Simulation summary

Crystal & Space group & System & Functional & Remark & Isotropic ²⁹Si hyperfine parameter A$_{iso}$ [MHz] & Axial component b of the ²⁹Si hyperfine tensor (A∥ = a + 2b) [MHz] \\
\hline
4H-SiC & - & vacancy–Ge defect pair ($\mathrm{Vac_{C}}$–$\mathrm{Ge_{Si}}$), 4H polytype, charge +1, spin 1/2, on the hexagonal site of Si and the quasi-cubic site of C, about Cs symmetry, nucleus: Si with 3 C at 1.84 to 1.89 Å, 3.27 Å from the atom with the most spin & DD-PBE0 on HSE06 geometries & the isotropic part lacks core polarization & -88.4 & -13.5 \\
Si-I & - & Cd on a lattice site, charge 0, spin 1, about C3v symmetry, nucleus: Si with 3 Si at 2.33 Å and 1 Cd at 2.47 Å, 4.18 Å from the atom with the most spin & DD-PBE0 on HSE06 geometries & the ground state is unsure; rough, as it's sensitive to the k-mesh; the isotropic part lacks core polarization & 8.58 & 0.80 \\
beta-Si$_{3}$N$_{4}$ & P6$_{3}$/m & Ta interstitial, charge -2, spin 1/2, about C1 symmetry, nucleus: Si with 4 N at 1.73 to 1.76 Å, 3.51 Å from the atom with the most spin & r²SCAN on HSE06 geometries & a lower, rearranged state exists; the isotropic part lacks core polarization & -9.40 & -0.28 \\
hafnon (HfSiO$_{4}$) & - & H–vacancy defect pair ($\mathrm{H_{i}}$–$\mathrm{Vac_{O}}$), charge 0, spin 1/2, about Cs symmetry, nucleus: Si with 4 O at 1.62 to 1.63 Å, 3.6 Å from the atom with the most spin & hybrid DFT (HSE06) & this charge is never the stable one; the isotropic part lacks core polarization & -48.5 & -1.03 \\
Si2N2O & Cmc21 & F on O's site next to a vacancy of N, charge -1, spin 1/2, about C1 symmetry, nucleus: Si with 3 N at 1.75 to 1.77 Å and 1 Si at 2.51 Å, 2.51 Å from the atom with the most spin & PBEsol on HSE06 geometries & the isotropic part lacks core polarization & -493 & -19.5 \\
zinc-blende SiGe & - & interstitial Si, an ordered alloy, charge -1, spin 1/2, about C1 symmetry, nucleus: Si with 1 Si at 2.35 Å and 3 Ge at 2.41 Å, 4.34 Å from the atom with the most spin & hybrid DFT (HSE06) & the state is in doubt; probably depends on the cell's size; the isotropic part lacks core polarization & -109 & -2.72 \\
low quartz (SiO$_{2}$) & - & H–vacancy defect pair ($\mathrm{H_{i}}$–$\mathrm{Vac_{Si}}$), charge 0, spin 1/2, about C1 symmetry, nucleus: Si with 4 O at 1.61 to 1.62 Å, 3.11 Å from the atom with the most spin & r²SCAN on HSE06 geometries & the isotropic part lacks core polarization & 0.10 & -0.42 \\